When a free-standing (001) slab of polar orthorhombic (Pca21) Hf₀.₅Zr₀.₅O₂ with 4 cation layers (polar axis along c, alternating Hf and Zr planes, 2 H₂O adsorbed per 26 Å² surface cell on each side) is calculated with HSE06 on r2SCAN+rVV10 geometries (remark: not checked against measurements), the energy of the parent bulk crystal relative to the bulk monoclinic (P21/c) phase is 67.1 meV per cation. We ran r2SCAN on r2SCAN+rVV10 geometries on a (111) slab in vacuum with 5 cation layers cut from bulk rhombohedral HfO₂ (space group R3) (5.1 × 5.1 × 5.1 Å indexing cell, 1 HF adsorbed per 44 Å² cell on both top and bottom faces, faces labelled by as-cut polarization) (remark: not checked against measurements) and found that its energy of the parent bulk crystal relative to the bulk monoclinic (P21/c) phase is 203.7 meV per cation. We ran PBEsol on r2SCAN+rVV10 geometries on a free-standing ZrO₂ slab (parent phase: non-polar orthorhombic Pbcn, orientation: (010), cation layers: 6) (hkl in the 5.0 × 5.6 × 5.2 Å cell setting, 1 H₂O/26 Å² adsorbed on each face) (remark: not checked against measurements) and found that its energy of the parent bulk crystal relative to the bulk monoclinic (P21/c) phase is 159.5 meV per cation.